{"formula": "fcc iridium", "sg": "Fm-3m, cubic", "case": "Zn–vacancy pair, in the lowest-energy configuration along its migration path", "xc": "r²SCAN", "remark": "the same calculation in PBEsol missed its lab check", "lowest principal value of the elastic dipole (positive if it expands the crystal) [eV]": -13.5, "middle principal value of the elastic dipole (positive if it expands the crystal) [eV]": -13.5, "highest principal value of the elastic dipole (positive if it expands the crystal) [eV]": -11.8}
{"formula": "diamond cubic elemental silicon", "case": "Ca interstitial defect, lowest formation energy configuration for each q", "xc": "HSE", "lowest principal value of the elastic dipole (positive if it expands the crystal) (charge +1, Fermi level at the valence band top) [eV]": 12.7, "middle principal value of the elastic dipole (positive if it expands the crystal) (charge +1, Fermi level at the valence band top) [eV]": 13.0, "highest principal value of the elastic dipole (positive if it expands the crystal) (charge +1, Fermi level at the valence band top) [eV]": 13.0}
{"formula": "MnP-type nickel monosilicide", "case": "Sc atom occupying a Ni lattice site", "xc": "r²SCAN", "remark": "not checked against measurements", "lowest principal value of the elastic dipole (positive if it expands the crystal) [eV]": 14.5, "middle principal value of the elastic dipole (positive if it expands the crystal) [eV]": 15.4, "highest principal value of the elastic dipole (positive if it expands the crystal) [eV]": 16.9}
{"formula": "wurtzite aluminium nitride", "sg": "P6_3mc, hexagonal", "case": "complex formed by interstitial N and a H interstitial defect, lowest formation energy configuration for each q", "xc": "HSE", "remark": "not checked against measurements", "lowest principal value of the elastic dipole (positive if it expands the crystal) (charge +1, Fermi level at the valence band top) [eV]": 9.9, "middle principal value of the elastic dipole (positive if it expands the crystal) (charge +1, Fermi level at the valence band top) [eV]": 15.6, "highest principal value of the elastic dipole (positive if it expands the crystal) (charge +1, Fermi level at the valence band top) [eV]": 24.8}
{"formula": "hafnium orthosilicate", "sg": "I4_1/amd, tetragonal", "case": "complex formed by a H interstitial defect and a P atom occupying a Si lattice site, lowest formation energy configuration for each q", "xc": "HSE", "remark": "not checked against measurements", "lowest principal value of the elastic dipole (positive if it expands the crystal) (charge 0) [eV]": -3.9, "middle principal value of the elastic dipole (positive if it expands the crystal) (charge 0) [eV]": 0.7, "highest principal value of the elastic dipole (positive if it expands the crystal) (charge 0) [eV]": 3.9}
{"formula": "ZB gallium(III) arsenide", "case": "complex formed by a Ga monovacancy and an As-on-Ga antisite, lowest formation energy configuration for each q", "xc": "r²SCAN", "lowest principal value of the elastic dipole (positive if it expands the crystal) (charge -1, Fermi level at the valence band top) [eV]": -7.2, "middle principal value of the elastic dipole (positive if it expands the crystal) (charge -1, Fermi level at the valence band top) [eV]": -6.1, "highest principal value of the elastic dipole (positive if it expands the crystal) (charge -1, Fermi level at the valence band top) [eV]": -5.2}
{"formula": "beta-trisilicon tetranitride", "sg": "P6_3/m, hexagonal", "case": "complex formed by a H interstitial defect and a C atom occupying a Si lattice site, lowest formation energy configuration for each q", "xc": "HSE", "remark": "not checked against measurements", "lowest principal value of the elastic dipole (positive if it expands the crystal) (charge -1, Fermi level at the valence band top) [eV]": -16.0, "middle principal value of the elastic dipole (positive if it expands the crystal) (charge -1, Fermi level at the valence band top) [eV]": -5.0, "highest principal value of the elastic dipole (positive if it expands the crystal) (charge -1, Fermi level at the valence band top) [eV]": 5.0}
{"formula": "m-zirconium oxide", "case": "complex formed by a N atom occupying an O lattice site and a C atom occupying an O lattice site, lowest formation energy configuration for each q", "xc": "r²SCAN", "remark": "the supercell may bias an open shell's anisotropy; not checked against measurements", "lowest principal value of the elastic dipole (positive if it expands the crystal) (charge +2, Fermi level at the valence band top) [eV]": 0.2, "middle principal value of the elastic dipole (positive if it expands the crystal) (charge +2, Fermi level at the valence band top) [eV]": 1.7, "highest principal value of the elastic dipole (positive if it expands the crystal) (charge +2, Fermi level at the valence band top) [eV]": 6.9}
{"formula": "InGaZnO4", "sg": "P2/m", "case": "Li on Zn's site, with its cations ordered, in its lowest form at each charge", "xc": "HSE", "remark": "the supercell may bias an open shell's anisotropy; not checked against measurements", "lowest principal value of the elastic dipole (positive if it expands the crystal) (charge 0) [eV]": -2.1, "middle principal value of the elastic dipole (positive if it expands the crystal) (charge 0) [eV]": -0.7, "highest principal value of the elastic dipole (positive if it expands the crystal) (charge 0) [eV]": 0.9}
{"formula": "α-aluminium oxide", "case": "Na atom occupying an Al lattice site, lowest formation energy configuration for each q", "xc": "HSE", "remark": "not checked against measurements", "lowest principal value of the elastic dipole (positive if it expands the crystal) (charge -2, Fermi level at the valence band top) [eV]": 3.5, "middle principal value of the elastic dipole (positive if it expands the crystal) (charge -2, Fermi level at the valence band top) [eV]": 22.9, "highest principal value of the elastic dipole (positive if it expands the crystal) (charge -2, Fermi level at the valence band top) [eV]": 22.9}
{"formula": "polar orthorhombic hafnium dioxide", "sg": "Pca2_1, orthorhombic", "case": "In atom occupying a Hf lattice site, lowest formation energy configuration for each q", "xc": "r²SCAN", "remark": "not checked against measurements", "lowest principal value of the elastic dipole (positive if it expands the crystal) (charge -1, Fermi level at the valence band top) [eV]": 3.1, "middle principal value of the elastic dipole (positive if it expands the crystal) (charge -1, Fermi level at the valence band top) [eV]": 6.6, "highest principal value of the elastic dipole (positive if it expands the crystal) (charge -1, Fermi level at the valence band top) [eV]": 6.6}
{"formula": "wurtzite ZnO", "sg": "P63mc", "case": "Cu on Zn's site, in its lowest form at each charge", "xc": "r²SCAN", "remark": "not checked against measurements", "lowest principal value of the elastic dipole (positive if it expands the crystal) (charge 0) [eV]": -1.3, "middle principal value of the elastic dipole (positive if it expands the crystal) (charge 0) [eV]": 0.3, "highest principal value of the elastic dipole (positive if it expands the crystal) (charge 0) [eV]": 0.3}
{"formula": "tetragonal germanium oxide", "case": "Zn atom occupying a Ge lattice site, lowest formation energy configuration for each q", "xc": "HSEsol", "remark": "the supercell may bias an open shell's anisotropy; not checked against measurements", "lowest principal value of the elastic dipole (positive if it expands the crystal) (charge 0) [eV]": 8.7, "middle principal value of the elastic dipole (positive if it expands the crystal) (charge 0) [eV]": 14.1, "highest principal value of the elastic dipole (positive if it expands the crystal) (charge 0) [eV]": 16.0}
{"formula": "boron nitride", "sg": "F-43m, cubic", "case": "complex formed by a B monovacancy and an O atom occupying a N lattice site, lowest formation energy configuration for each q", "xc": "HSE", "remark": "not checked against measurements", "lowest principal value of the elastic dipole (positive if it expands the crystal) (charge -2, Fermi level at the valence band top) [eV]": 4.2, "middle principal value of the elastic dipole (positive if it expands the crystal) (charge -2, Fermi level at the valence band top) [eV]": 5.7, "highest principal value of the elastic dipole (positive if it expands the crystal) (charge -2, Fermi level at the valence band top) [eV]": 5.7}
{"formula": "alpha-quartz silicon dioxide", "case": "complex formed by a N atom occupying an O lattice site and an As atom occupying a Si lattice site, lowest formation energy configuration for each q", "xc": "DD-r2SCAN", "remark": "not checked against measurements", "lowest principal value of the elastic dipole (positive if it expands the crystal) (charge 0) [eV]": -2.0, "middle principal value of the elastic dipole (positive if it expands the crystal) (charge 0) [eV]": -0.7, "highest principal value of the elastic dipole (positive if it expands the crystal) (charge 0) [eV]": 2.6}
{"formula": "wurtzite GaN", "sg": "P63mc", "case": "interstitial O, in its lowest form at each charge", "xc": "r²SCAN", "remark": "the same atoms are lower as another defect; not checked against measurements", "lowest principal value of the elastic dipole (positive if it expands the crystal) (charge +1, Fermi level at the valence band top) [eV]": 11.3, "middle principal value of the elastic dipole (positive if it expands the crystal) (charge +1, Fermi level at the valence band top) [eV]": 13.1, "highest principal value of the elastic dipole (positive if it expands the crystal) (charge +1, Fermi level at the valence band top) [eV]": 21.6}
{"formula": "HfZrO4", "sg": "Pc", "case": "N on O's site, an ordered alloy, in its lowest form at each charge", "xc": "HSE", "remark": "not checked against measurements", "lowest principal value of the elastic dipole (positive if it expands the crystal) (charge -1, Fermi level at the valence band top) [eV]": 0.1, "middle principal value of the elastic dipole (positive if it expands the crystal) (charge -1, Fermi level at the valence band top) [eV]": 5.0, "highest principal value of the elastic dipole (positive if it expands the crystal) (charge -1, Fermi level at the valence band top) [eV]": 5.8}
{"formula": "anatase TiO2", "sg": "I41/amd", "case": "interstitial Mg, in the lowest form on its migration path", "xc": "GGA-PBEsol", "remark": "not checked against measurements", "lowest principal value of the elastic dipole (positive if it expands the crystal) (charge +2, Fermi level at the valence band top) [eV]": 6.1, "middle principal value of the elastic dipole (positive if it expands the crystal) (charge +2, Fermi level at the valence band top) [eV]": 9.2, "highest principal value of the elastic dipole (positive if it expands the crystal) (charge +2, Fermi level at the valence band top) [eV]": 17.8}
{"formula": "monoclinic gallia", "case": "Ti interstitial defect, in the lowest-energy configuration along its migration path", "xc": "GGA-PBEsol", "remark": "a rival form or path lies close; not checked against measurements", "lowest principal value of the elastic dipole (positive if it expands the crystal) (charge +4, Fermi level at the valence band top) [eV]": 1.1, "middle principal value of the elastic dipole (positive if it expands the crystal) (charge +4, Fermi level at the valence band top) [eV]": 16.4, "highest principal value of the elastic dipole (positive if it expands the crystal) (charge +4, Fermi level at the valence band top) [eV]": 27.3}
{"formula": "carbon", "sg": "Fd-3m, cubic", "case": "substitutional Ru, lowest formation energy configuration for each q", "xc": "DD-r2SCAN", "lowest principal value of the elastic dipole (positive if it expands the crystal) (charge +1, Fermi level at the valence band top) [eV]": 34.0, "middle principal value of the elastic dipole (positive if it expands the crystal) (charge +1, Fermi level at the valence band top) [eV]": 34.0, "highest principal value of the elastic dipole (positive if it expands the crystal) (charge +1, Fermi level at the valence band top) [eV]": 40.7}
{"formula": "4H-carborundum", "case": "Pd atom occupying a Si lattice site, lowest formation energy configuration for each q", "xc": "HSE", "remark": "not checked against measurements", "lowest principal value of the elastic dipole (positive if it expands the crystal) (charge 0) [eV]": 3.7, "middle principal value of the elastic dipole (positive if it expands the crystal) (charge 0) [eV]": 11.4, "highest principal value of the elastic dipole (positive if it expands the crystal) (charge 0) [eV]": 12.0}
{"formula": "zinc-blende SiGe", "sg": "F-43m, cubic", "case": "Si monovacancy, chemically ordered alloy, most stable configuration at every charge state", "xc": "r²SCAN", "remark": "the spin is unsure; not checked against measurements", "lowest principal value of the elastic dipole (positive if it expands the crystal) (charge -1, Fermi level at the valence band top) [eV]": -6.7, "middle principal value of the elastic dipole (positive if it expands the crystal) (charge -1, Fermi level at the valence band top) [eV]": -6.7, "highest principal value of the elastic dipole (positive if it expands the crystal) (charge -1, Fermi level at the valence band top) [eV]": -5.2}
{"formula": "CuAu-type GaInAs2", "case": "gallium–arsenic divacancy, chemically ordered alloy, most stable configuration at every charge state", "xc": "HSE", "remark": "not checked against measurements", "lowest principal value of the elastic dipole (positive if it expands the crystal) (charge 0) [eV]": -1.1, "middle principal value of the elastic dipole (positive if it expands the crystal) (charge 0) [eV]": 0.0, "highest principal value of the elastic dipole (positive if it expands the crystal) (charge 0) [eV]": 4.1}
{"formula": "cubic Sc2O3", "sg": "Ia-3", "case": "vacancy of Sc next to interstitial H, in its lowest form at each charge", "xc": "DD-r2SCAN", "remark": "the pair may not be bound; not checked against measurements", "lowest principal value of the elastic dipole (positive if it expands the crystal) (charge -4, Fermi level at the valence band top) [eV]": 16.6, "middle principal value of the elastic dipole (positive if it expands the crystal) (charge -4, Fermi level at the valence band top) [eV]": 16.6, "highest principal value of the elastic dipole (positive if it expands the crystal) (charge -4, Fermi level at the valence band top) [eV]": 23.8}
{"formula": "hcp titanium", "case": "Zr–vacancy pair, in the lowest-energy configuration along its migration path", "xc": "r²SCAN", "remark": "a rival form or path lies close; the same calculation in PBEsol missed its lab check", "lowest principal value of the elastic dipole (positive if it expands the crystal) [eV]": -4.2, "middle principal value of the elastic dipole (positive if it expands the crystal) [eV]": -0.3, "highest principal value of the elastic dipole (positive if it expands the crystal) [eV]": 1.8}
{"formula": "rock-salt titanium mononitride", "case": "complex formed by a Ti monovacancy and a Cu atom occupying a Ti lattice site, in the lowest-energy configuration along its migration path", "xc": "RPBE", "remark": "a rival form or path lies close; not checked against measurements", "lowest principal value of the elastic dipole (positive if it expands the crystal) [eV]": -6.3, "middle principal value of the elastic dipole (positive if it expands the crystal) [eV]": -2.7, "highest principal value of the elastic dipole (positive if it expands the crystal) [eV]": -2.7}
{"formula": "disilicon dinitride oxide", "sg": "Cmc2_1, orthorhombic", "case": "Co atom occupying a Si lattice site, lowest formation energy configuration for each q", "xc": "HSE", "remark": "the supercell may bias an open shell's anisotropy; not checked against measurements", "lowest principal value of the elastic dipole (positive if it expands the crystal) (charge -2, Fermi level at the valence band top) [eV]": 9.2, "middle principal value of the elastic dipole (positive if it expands the crystal) (charge -2, Fermi level at the valence band top) [eV]": 13.9, "highest principal value of the elastic dipole (positive if it expands the crystal) (charge -2, Fermi level at the valence band top) [eV]": 18.4}
{"formula": "theta-copper dialuminide", "sg": "I4/mcm, tetragonal", "case": "Pd atom occupying a Cu lattice site", "xc": "r²SCAN", "remark": "not checked against measurements", "lowest principal value of the elastic dipole (positive if it expands the crystal) [eV]": 3.1, "middle principal value of the elastic dipole (positive if it expands the crystal) [eV]": 3.1, "highest principal value of the elastic dipole (positive if it expands the crystal) [eV]": 4.3}
{"formula": "θ-tantalum mononitride", "sg": "P-6m2, hexagonal", "case": "Rh atom occupying a Ta lattice site", "xc": "RPBE", "remark": "not checked against measurements", "lowest principal value of the elastic dipole (positive if it expands the crystal) [eV]": -0.5, "middle principal value of the elastic dipole (positive if it expands the crystal) [eV]": 2.3, "highest principal value of the elastic dipole (positive if it expands the crystal) [eV]": 2.3}
{"formula": "bixbyite indium sesquioxide", "case": "Au atom occupying an In lattice site, lowest formation energy configuration for each q", "xc": "DD-r2SCAN", "remark": "not checked against measurements", "lowest principal value of the elastic dipole (positive if it expands the crystal) (charge +2, Fermi level at the valence band top) [eV]": -3.7, "middle principal value of the elastic dipole (positive if it expands the crystal) (charge +2, Fermi level at the valence band top) [eV]": -3.7, "highest principal value of the elastic dipole (positive if it expands the crystal) (charge +2, Fermi level at the valence band top) [eV]": -0.7}